Calculated properties

- tetragonal MgAl₂GeN₄ [I4̄2m]: r²SCAN average volume of magnesium atoms by Bader partitioning 5.0 Å3, average volume of aluminum atoms by Bader partitioning 3.9 Å3, average volume of germanium atoms by Bader partitioning 8.8 Å3, average volume of nitrogen atoms by Bader partitioning 16.7 Å3